At the r²SCAN level, KCrF$_3$ (Pnma, orthorhombic) shows a net magnetization of 0.0 μB per atom.
At the r²SCAN level, MnFeCo$_4$ (P3m1, trigonal) shows a net magnetization of 2.3 μB per atom.
At the r2SCAN+U level, NaYCu$_2$O$_4$ (I4/mmm, tetragonal) shows a net magnetization of 0.0 μB per atom.
According to r2SCAN+rVV10, Cs$_2$BiSb (P2$_1$, monoclinic) has a net magnetization of 0.0 μB per atom.
According to r2SCANh, Cs$_4$TlZr$_7$Ti$_4$Nb$_7$O$_{42}$ (P1, triclinic) has a net magnetization of 0.0 μB per atom.
According to r2SCAN+U, MnPdPt$_2$O$_6$ (R3, rhombohedral) has a net magnetization of 0.0 μB per atom.
According to r²SCAN, Zr$_5$Al$_3$C$_7$ (P3m1, trigonal) has a net magnetization of 0.0 μB per atom.
At the r2SCAN+rVV10 level, CuAlOTe (P4/nmm) (remark: the magnetic order is undecided) shows a net magnetization of 0.1 μB per atom.
At the rev-vdW-DF2 level, Cs$_2$NaSbF$_6$ (Fm$\bar{3}$m, cubic) shows a net magnetization of 0.0 μB per atom.
According to r²SCAN, Li$_2$AcAlS$_4$ (Ama2, orthorhombic) has a net magnetization of 0.0 μB per atom.
According to r²SCAN, PaNi$_4$As$_2$ (P4$_2$/mnm, tetragonal) has a net magnetization of 0.0 μB per atom.
At the r2SCAN+rVV10 level, Tl4Ge8S3 (R-3m) shows a net magnetization of 0.0 μB per atom.
At the r²SCAN level, SrCa3Sb4 (P-62m) shows a net magnetization of 0.0 μB per atom.
According to optB86b-vdW, Sn$_2$As$_3$ (R$\bar{3}$m, rhombohedral) has a net magnetization of 0.0 μB per atom.
According to r²SCAN, zinc-blende BP has a net magnetization of 0.0 μB per atom.
At the r²SCAN level, Li$_3$Ca$_2$NbP$_4$ (P$\bar{3}$m1, trigonal) shows a net magnetization of 0.0 μB per atom.
According to r2SCAN+rVV10, TlYS$_4$ (I4/mcm, tetragonal) has a net magnetization of 0.0 μB per atom.
At the PBE0 level, BaZrTeO$_6$ (P312, trigonal) shows a net magnetization of 0.0 μB per atom.
At the r²SCAN level, Al$_4$GeO$_8$ (C2/m, monoclinic) shows a net magnetization of 0.0 μB per atom.
At the r2SCAN+rVV10 level, GeSiSe3 (C2/m) shows a net magnetization of 0.0 μB per atom.
At the r2SCAN+U level, infinite-layer SrCuO$_2$ (P4/mmm, tetragonal) shows a net magnetization of 0.0 μB per atom.
According to r²SCAN, Rb6PtGe2O2S6 (P-1) has a net magnetization of 0.0 μB per atom.
At the r2SCAN+rVV10 level, Zn2Mo5Te12 (Fmm2) shows a net magnetization of 0.0 μB per atom.
According to rev-vdW-DF2, ordered PdTe$_{0.25}$Se$_{0.75}$ (R3m, rhombohedral) has a net magnetization of 0.0 μB per atom.